Compound & Symmetry & Method & Remark & CBM effective mass [m_0] \\
\hline
Sn$_{3}$Ge$_{5}$Se$_{8}$ & Cm & r2SCAN+rVV10 & doubtful & 0.23 \\
LiAgSb$_{2}$O$_{4}$ & Pm & PBEsol & - & 1.12 \\
SnCd$_{2}$HgS$_{4}$ & I-4 & PBEsol & - & 0.35 \\
Ge$_{4}$Se$_{5}$O$_{3}$ & P1 & PBEsol & - & 0.28 \\
Ba$_{4}$SrCaO$_{6}$ & C2/m & r2SCAN & - & 0.52 \\
GaAlB$_{2}$P$_{4}$ & Cm & optB88-vdW & - & 0.38 \\
Ba$_{4}$Ca$_{2}$SnGeTe$_{8}$ & C2/m & HSE06 & - & 0.40 \\
Ga$_{4}$Si$_{2}$TeSe & I-4 & r2SCAN & - & 0.18 \\